Q: What does r2SCAN+rVV10 shifted to the HSE06 gap give for NaAlTe2 (I-42d)?
A: The ordinary refractive index at 589 nm is 2.57 and the nc(589 nm) is 2.49.

As measured, AgF (Fm-3m) has a refractive index of 1.8 (at 589 nm).
Task: estimate the r2SCAN shifted to the HSE06 gap result for AgF (P-6m2).
Answer: ordinary refractive index at 589 nm 2.03 and nc(589 nm) 2.05

Q: What does r2SCAN+rVV10 shifted to the HSE06 gap give for BeIn₂Br₄ (P2₁/m, #11)?
A: The b-axis refractive index at 589 nm is 2.27, the refractive index at 589 nm nearly parallel to a* is 2.30 and the refractive index at 589 nm at 5° to the c axis is 2.32.

Q: What does r2SCAN shifted to the HSE06 gap give for AgBiF₄ (I4₁md, #109)?
A: The ordinary refractive index at 589 nm is 1.68 and the nc(589 nm) is 1.70.

Q: What does r2SCAN shifted to the HSE06 gap give for skutterudite Co₂Sn₃Se₃?
A: The ordinary refractive index at 589 nm is 5.26 and the nc(589 nm) is 5.03.

Task: estimate the r2SCAN+rVV10 shifted to the HSE06 gap result for Sr₂GeSb₂ (P2₁/c, #14).
Answer: index of refraction at 589 nm almost perpendicular to the ab-plane 3.45, refractive index at 589 nm for light polarized at 10° to a 3.69 and b-axis refractive index at 589 nm 3.64

As measured, CaSO4·2H2O (C2/c) has a refractive index of 1.53 (gypsum, at 589 nm).
Task: estimate the r2SCAN+rVV10 shifted to the HSE06 gap result for CaSO₄·2H₂O (C2/c, #15).
Answer: refractive index at 589 nm nearly parallel to a* 1.56, b-axis refractive index at 589 nm 1.57 and refractive index at 589 nm at 8° to the c axis 1.57

In experiments on Zn(OH)2 (P212121), the refractive index is 1.5705 (at 589 nm, least principal value) and the refractive index is 1.572 (wülfingite, at 589 nm, least principal value).
Task: estimate the r2SCAN shifted to the HSE06 gap result for ε-Zn(OH)₂.
Answer: refractive index along the a axis at 589 nm 1.58, b-axis refractive index at 589 nm 1.59 and nc(589 nm) 1.58

In the lab, CuI (F-43m) shows a refractive index of 2.346 (at 589 nm, 298 K). In the lab, CuI (marshite, F-43m) shows a refractive index of 2.35 (at 589 nm).
Q: What does r2SCAN+rVV10 shifted to the HSE06 gap give for CuI (P3m1, #156)?
A: The ordinary refractive index at 589 nm is 2.41 and the nc(589 nm) is 2.49.

Measurements on ZnMn2O4 (hetaerolite, I41/amd) find a refractive index of 2.35 (at 589 nm, in the basal plane).
Q: What does r2SCAN+U shifted to the HSE06 gap give for ZnMn2O4 (Cm)?
A: The refractive index at 589 nm at 20° to the c axis is 2.35, the refractive index at 589 nm for light polarized at 56° to a is 2.51 and the b-axis refractive index at 589 nm is 2.54.

Task: estimate the r2SCAN+rVV10 shifted to the HSE06 gap result for C₂₃H₃₀O₉ (P1, #1).
Answer: refractive index at 589 nm at 40° to the c axis 1.61, refractive index for 589 nm light polarised at an angle of 43° to the b-axis 1.65 and refractive index at 589 nm for light polarized at 19° to a 1.68

Task: estimate the r2SCAN+rVV10 shifted to the HSE06 gap result for C₃₆H₃₀Cl₄O₂P₂Ti (P1̄, #2).
Answer: refractive index at 589 nm at 55° to the c axis 1.80, refractive index at 589 nm for light polarized at 26° to a 1.88 and refractive index for 589 nm light polarised at an angle of 36° to the b-axis 1.91